First-principles data

Compound, Case, Functional, Remark, Result
rhodium–rhenium neutral-atom pair in isolation, "most stable electronic state found, E = 0 for the dissociated atoms", scalar-relativistic Hartree-Fock, "not checked against measurements; lacks spin-orbit coupling, which matters here", potential energy of interaction with the atoms 1.8 Å apart 7.000 eV; potential energy of interaction with the atoms 2 Å apart 3.466 eV; potential energy of interaction with the atoms 2.2 Å apart 1.669 eV
F⁻-induced Ge–Si bond scission in the SiGe model cluster Ge(SiH3)(OH)2-SiH3 in water, "1 further explicit water, etchant at 1 mol/L, associative path", ωB97M-V/C-PCM//B3LYP-D4, "this method missed its lab check; with so few waters the separated reactants lie too high, so the etchant seems too reactive", "complexation free energy at 25 °C (reactant complex minus separated reactants) -6.6 kJ mol⁻¹; ΔG of TS1 for Ge-F bond formation at 25 °C with respect to the separate reactants 10.2 kJ mol⁻¹; ΔG of the first intermediate (adduct) vs. separated reactants at 25 °C -3.7 kJ mol⁻¹; free energy of the second transition state (Ge–Si bond breaking) relative to the isolated reactants at 25 °C 75.9 kJ mol⁻¹; Gibbs free energy of the second intermediate (bond cleaved, new group on the central atom) relative to the separated reactants at 25 °C 72.8 kJ mol⁻¹; G_rel of the 3rd TS (H transfer, T = 25 °C, zero at separated reactants) 79.6 kJ mol⁻¹"
RP-type layered perovskite Sr5Ti4O13, "stress-free, space group Ccce, the ideal Ruddlesden-Popper cell's axes a ≤ b", LDA, the same calculation in PBEsol on the r2SCAN+rVV10 structure missed its lab check, "ε∞,aa 5.88; optical dielectric constant along the b axis 5.88; high-frequency relative permittivity parallel to the c axis 5.69"
4-formula-unit SrTiO3 perovskite supercell with 3 Ba substituted for Sr, "lowest arrangement found, (001) film at 0% biaxial strain, space group Pm, pseudocubic axes a ≤ b", PBEsol, "not checked against measurements; for one orientation of the dopants; the cell is polar, so this may be a frozen ferroelectric's response; omits the quantum motion that keeps real SrTiO3 non-polar; includes local shifts around the defects", polarization P from ionic displacements and formal charges 20.9 μC/cm2
*SiI2 → *SiI + *I over Cu(111), -, harmonic transition-state theory on r2SCAN+rVV10//rev-vdW-DF2, the same calculation in rev-vdW-DF2 missed its lab check on barriers; no saddle was found on the path, "log10 of the rate constant of the forward reaction in s⁻¹ at 200 °C 13.0; log10 of the rate constant of the forward reaction in s⁻¹ at 300 °C 13.1; log10 of the rate constant of the forward reaction in s⁻¹ at 400 °C 13.1; log10 kb (s⁻¹ per site, unit coverages) at 300 °C 7.6; log10 of the reaction probability per gas-surface collision at 300 °C 0.0"
an isolated pair of neutral Os and Bi atoms, "lowest electronic state found, spin-unrestricted", scalar-relativistic r2SCAN, -, total spin squared ⟨S²⟩ at an interatomic distance of 1 Å 0.76; total spin squared ⟨S²⟩ at an interatomic distance of 1.1 Å 0.76; total spin squared ⟨S²⟩ at an interatomic distance of 1.2 Å 0.76; total spin squared ⟨S²⟩ at an interatomic distance of 1.3 Å 0.76; total spin squared ⟨S²⟩ at an interatomic distance of 1.4 Å 0.76; total spin squared ⟨S²⟩ at an interatomic distance of 1.5 Å 0.76
a single F adatom on W(110), -, transition-state theory on RPBE with r2SCAN+rVV10's prefactor, the same calculation in r2SCAN+rVV10 missed its lab check on barriers, "surface-diffusion hop rate per path, second-lowest-barrier direction, 25 °C 8.2e+09 s⁻¹; surface-diffusion hop rate per path, second-lowest-barrier direction, 100 °C 3e+10 s⁻¹; surface-diffusion hop rate per path, second-lowest-barrier direction, 250 °C 1.3e+11 s⁻¹"
non-crystalline In-Zn oxide of metal composition In:Zn = 1:1, "In atom (bonded to 6 O; 2.64 Å from the defect) at an O vacancy (charge 0; the missing O was bonded to 4 In; nearest metals In at 1.7 Å, In at 2.2 Å, In at 2.3 Å, In at 2.6 Å and Zn at 3.1 Å)", HSE06 on r2SCAN geometries, "such values missed their lab check, which had only other elements; a learned potential made the glass; includes a lasting rearrangement of the glass", indium-115 quadrupolar coupling C_Q -267 MHz
rock-salt AlN co-doped with 8.33 at.% Ca and 8.33 at.% Si (cation basis), "unstressed, disorder represented by a single Al40Ca4Si4N48 quasirandom cell", r2SCAN+rVV10, -, cell volume divided by the number of cation sites 17.24 Å3
AsH3 adsorbed on a bare Cu2O(111) slab, "coverage 0.81 × 10¹⁴ cm⁻², molecular state", r2SCAN+rVV10, "distant slab atoms move, so it may depend on the cell's size; the surface is metastable, as it has a lower form", slab deformation energy 0.28 eV; energy cost of distorting the adsorbate from its free geometry to its adsorbed geometry 0.09 eV; interaction energy of adsorbate and substrate frozen in their adsorbed geometries -1.68 eV; nonlocal correlation contribution to the adsorption energy (dispersion) -0.19 eV; zero-point energy change upon adsorption (ΔZPE) 0.07 eV; maximum adsorbate vibrational wavenumber (harmonic approximation) 2256 cm⁻¹
third transition state for Si–N bond breaking in silicon nitride wet etching by aqueous OH⁻ (cluster model Si(OH)3-NH2), "4 further explicit waters, etchant at 1 mol/L, associative path; at this point: H transfer", B3LYP-D4/C-PCM, -, Si–N distance to the leaving group 2.028 Å; magnitude of the imaginary frequency ν‡ 552 cm⁻¹
H at an interstitial site in amorphous In-Ga-Zn oxide (In:Ga:Zn = 1:3:6 at. ratio), realization no. 5 of the 154-atom cell, DD-PBE0, "a learned potential made the glass; the activation energy is too high, to judge by measurements; the highest saddle's energy is only estimated", "activation energy for long-range migration out of the deepest trap site, charge +1 1.37 eV"